Calculated properties

Within HSE06@PBE, BaPb₂C₂O₆F₂ (R3̄m, No. 166) (-2.25% biaxial strain parallel to (101̄0), zero out-of-plane strain) is found to have a calculated smallest direct gap of 5.238 eV.
ordered Sc₀.₅In₀.₅N (P4/mmm, No. 123) (ε = +1.5% along [001], all other strain components zero) was studied in WC, where its calculated band-gap energy equals 0.47 eV.
Within PBEsol, Au₃In (P6̄m2, No. 187) is found to have a calculated band-gap energy of 0.00 eV.
BeZnS2 (R3m) (+1% biaxial strain in the (0001) plane) was studied in PBEsol, where its wavenumber of the lowest-lying optical phonon at the Brillouin zone centre (negative if imaginary) equals 110.4 cm^-1, its average electronic part of the relative permittivity equals 5.709, its orientationally averaged refractive index in the long-wavelength limit equals 2.389 and its linear birefringence (e-ray index minus o-ray index) equals 0.019.
Within PET-MAD-S 1.6 (machine-learned potential), GaAlNP (R3m, No. 160) (at p = 10 GPa) is found to have a wavenumber of the lowest-lying optical phonon at the Brillouin zone centre (negative if imaginary) of 120.1 cm^-1.
Within revPBE, InAgSe (Pmmm, No. 47) (at p = 15 GPa) is found to have a near-Fermi-level density of states (DOS, window half-width ≈ 0.4 eV) of 0.373 states/eV per atom.
MgB₂TiO₆ (R3̄, No. 148) was studied in SevenNet-0 (machine-learned potential), where its bulk modulus B equals 127 GPa.
NaMnO₂ (sodium manganese(III) oxide) (P2/c, No. 13) (-1.6% (010) biaxial strain) was studied in PBEsol, where its unit-cell edge length a equals 2.787 Å, its b-axis length equals 6.352 Å, its lattice parameter c equals 5.451 Å, its volumetric mass density equals 4.392 g/cm3, its mean nearest-neighbour (NN) spacing equals 2.008 Å and its shortest Na nearest-neighbour distance equals 2.325 Å. In the lab, unstrained NaMnO2 (β, Pmmn) shows a density of 4.2 g/cm³.